Calculated properties

| formula | symmetry | case | theory | remark | result |
|---|---|---|---|---|---|
| (100)-oriented EuCuGa₃ surface | No. 107 | 6.3 Å film | DFT-r2SCAN | not the ground state | spin polarisation near the Fermi level 34.91 %; largest spin moment on one atom 6.895 μB |
| Sc₃Zr | No. 194 | - | DFT-HSE06 | - | density of states within about 0.2 eV of the Fermi level 1.307 states/eV per atom |